Simulation summary

With r2SCAN+rVV10, we obtain for the band of the antisymmetric Si-Cl stretch of Cl bonded to Si (3 modes per cell) at the reacting site after the step O-SiMe3* + Si2Cl6 → O-Si(SiCl3)Cl2* + SiMe3Cl (earlier: SiMe3(NMe2) binds at O-H and loses NMe2 as HNMe2; SiCl3 = trichlorosilyl) on Q³ α-cristobalite SiO2(101) surface (4.9 SiOH nm⁻²) (supercell cross-section 1.6 nm²) (remark: such values missed their lab check in r2SCAN+rVV10; the product may have lower forms) a harmonic freq. (intensity-weighted avg.) of 595 cm^-1 and a harmonic wavenumber with deuterium substituted for hydrogen of 592 cm^-1.

Calculations on an In atom (neighbours O at 2.08, 2.11, 2.14 and 2.33 Å; H at 1.81 Å; nearest metal In at 3.28 Å; 1.81 Å from the defect) at an O vacancy holding two H (charge 0; as two H on metals; the missing O was bonded to 4 In; nearest metals In at 2.0 Å, In at 2.2 Å, In at 2.3 Å, In at 2.4 Å and In at 3.3 Å) in In2O3 in the amorphous phase with r2SCAN ΔSCF (remark: not checked against measurements; a learned potential made the glass) yield an In 3d core-level binding energy shift relative to the In average in the defect-free film of -0.15 eV.

Calculations on P substituting for Mo at the coincidence interface of tetragonal MoSi2(110) with two sheets of graphene (one solute atom per 0.71 nm², matched at 4:13 surface cells, rotated by 13.9°, graphene strained by 2.1% and 1.8%) with RPBE+D4 (remark: the same calculation in r2SCAN missed its lab check; an idealized interface, with no sites tried inside the graphene) yield a change in ideal work of separation per segregant atom, Rice-Wang thermodynamic model, segregant on the MoSi2 fracture surface (negative if embrittling) of -0.27 eV.

Calculations on Ru diffusion by exchange with a vacancy in Ni3 Si1 (Pm-3m, No. 221) (Ni sublattice, paired with V_Ni, rich limits at the elemental references or the onset of spontaneous vacancy formation, other compounds not considered) with DFT-r2SCAN (remark: this method missed its lab check; an upper bound; diffusion in real samples may be far faster) yield a Q with thermal equilibrium vacancies (Ni-rich limit) of 2.66 eV and a Q with thermal equilibrium vacancies (Si-rich limit) of 2.08 eV.

Calculations on an Ag_{Al} center in sapphire (Al2O3) (charge +1, spin 1/2, about C1 symmetry, nucleus: O with 3 Al at 1.91 to 2.06 Å and 1 Ag at 2.00 Å, 2.0 Å from the atom with the most spin) with DFT-HSE06 yield an isotropic ¹⁷O hyperfine constant A_iso of -12.6 MHz, an axial component of the ¹⁷O hyperfine tensor, (A∥ − A_iso)/2 of -7.00 MHz, a quadrupolar coupling constant χ of oxygen-17 of -6.99 MHz, a quadrupole asymmetry parameter of 0.49, a ∫(ρ↑ − ρ↓) dV over the atom's Voronoi cell of 0.035 electrons and an atomic s spin population ρs (PAW sphere) of 0.002 electrons.

With harmonic transition-state theory on r2SCAN+rVV10//rev-vdW-DF2, we obtain for adsorbed H2O2 → adsorbed OOH + adsorbed H on Rh(111) bearing 2.5 Me-amd ligands per nm² (1.57 nm² cell, Me-amd: N,N'-dimethylacetamidinate) (remark: the same calculation in rev-vdW-DF2 missed its lab check on clean surfaces' barriers; the slab's lower magnetic state isn't used; may be too fast, as any rise to the separated fragments isn't counted; a reactant or product has no intact minimum) a lg(k_fwd/s⁻¹) at 200 °C of 8.7, a lg(k_fwd/s⁻¹) at 300 °C of 9.2 and a lg(k_fwd/s⁻¹) at 400 °C of 9.7.

Calculations on the reaction Al(dmap)Cl* → Al(dmap)* + Cl* on Al-terminated Ni2Al3(10-11) (dmap: 1-dimethylamino-2-propoxide) with RPBE//rev-vdW-DF2 (remark: this method puts whole depositions too far uphill) yield an energy of reaction with all species adsorbed separately of -0.07 eV.

With rev-vdW-DF2, we obtain for the band of the Mo-Cl stretch of Cl bonded to Mo and W (mixed with the Mo-Cl stretch of Cl bonded to Mo and two W; one mode per cell) at the reacting site before the step MoCl3* → MoCl2* + Cl* (earlier: MoCl5 dissociates at its bond to Cl, then the fragment gives Cl to the face) on clean (110) surface of tungsten (supercell cross-section 1.1 nm²) (remark: such values missed their lab check in r2SCAN+rVV10; one Cl had left the Mo atom beforehand, which the equation doesn't show) a harmonic wavenumber of 302 cm^-1.

Calculations on gaseous InI3 (name: indium triiodide) with binary-encounter-Bethe (BEB) theory on G0W0 levels//ωB97X-D3(BJ) (remark: not checked against measurements) yield a k_ion (Maxwellian electrons, kBT = 2 eV) of 1.1e-15 m³/s, a k_ion (Maxwellian electrons, kBT = 3 eV) of 7.7e-15 m³/s, a k_ion (Maxwellian electrons, kBT = 5 eV) of 4.3e-14 m³/s and a k_ion (Maxwellian electrons, kBT = 10 eV) of 1.8e-13 m³/s.

With LAK on r2SCAN geometries, we obtain for a Ga atom (bonded to 4 O; 3.16 Å from the defect) at an O vacancy with one H 3.9 Å away (charge -1; as H on metal; the missing O was bonded to 1 Ga and 3 Zn; the metals nearest to the vacant site are Ga at 1.6 Å, Zn at 1.6 Å, Ga at 2.0 Å, Ga at 3.2 Å and Ga at 3.3 Å) in amorphous In-Ga-Zn oxide (In:Ga:Zn = 1:3:2) (remark: such values missed their lab check; a learned potential made the glass; it may ionize in a larger cell; metals trap two of the electrons, and in HSE06 such forms are almost never as stable as charge +1; the sign means little, as η is near 1) a ⁷¹Ga quadrupolar coupling constant C_Q of -9.8 MHz.

With r2SCAN+rVV10, we obtain for free-standing TiO2(001) (α-PbO2-type parent phase, Pbcn, No. 60, thickness of 6 cation layers) (indexed with a = 4.5 Å, b = 5.5 Å, c = 4.9 Å, (2×1) slab, each surface with 2 adsorbed HF per 50 Å²) (remark: not checked against measurements; sensitive to the arrangement of H; the k-mesh can miss a band edge) a VBM depth below the mean vacuum level of the two faces of 8.02 eV, an E_vac − E_CBM averaged over both faces of 4.96 eV and a computed energy band gap (counting any surface states) of 3.06 eV.

Calculations on Co_2 cluster on Si(111):H with each top-layer Si atom bonded to one H (lowest-energy configuration found, surface reaction allowed) with HSE06+D3(BJ)//r2SCAN+rVV10 (remark: the same calculation in r2SCAN+rVV10 missed its lab check; an atom lies within the surface; the lowest form lies wholly beneath the top layer; it reacts with the surface, and a lower structure may well be missing) yield an energy gain per atom on clustering of isolated adatoms (positive if clustering is favorable) of 0.10 eV and a per-atom atomisation energy of the adsorbed cluster into gas-phase atoms, leaving the clean slab of 2.30 eV.

With r2SCAN+rVV10, we obtain for interstitial H near the interface of amorphous Al2O3 on monolayer MoS2 (0.4 Å into the monolayer MoS2 from interface 1, bonded to 1 O at charge +1, bonded to 1 S at charge -1) (remark: one site in one model; shallow levels aren't counted; its depth differs with its charge) a stable charge state across the band gap of monolayer MoS2 of 1 e.

Calculations on an added hydrogen atom in amorphous W36Si14N50 (in one cell, at the most stable site, with nearby atoms N 1.03, Si 2.31, W 2.59 Å away) with DFT-r2SCAN (remark: a learned potential made the glass) yield a H Bader charge of 0.46 e, a H partial volume (approx.) of 0.8 Å³ and a maximum host-atom displacement (W atom) of 0.22 Å.

Calculations on rhodium interstitial in amorphous Y2Si2O7 (charge state +2, EF at midgap, averaged over the lowest-energy site of each cell) with DD-PBE0 on r2SCAN geometries (remark: not checked against measurements; a learned potential made the glass) yield a solution energy with a gas-phase Rh atom as reference of -2.57 eV.

Calculations on interstitial-mechanism diffusion of B along the Σ5 (210)/[001] symmetric tilt grain boundary of RuAl (CsCl type) with DFT-PBEsol (remark: not checked against measurements) yield a migration barrier along [001] of 0.89 eV, a migration barrier along [1-20] of 2.70 eV, an excess migration barrier over bulk for the easiest direction of -0.48 eV and a migration barrier in the easiest direction minus the bulk's, plus the segregation energy of -1.83 eV.